DFT results

Formula; Space group; Method; Computed band gap [eV]
mercury manganese telluride HgMnTe2; No. 160; r2SCAN+rVV10; 0.00
YCoFeO5; P21/c; HSE06 hybrid DFT; 1.91
CaLa2Ru intermetallic; No. 160; r2SCAN meta-GGA; 0.00
indium selenide In3Se; No. 74; HSE06 hybrid DFT; 0.00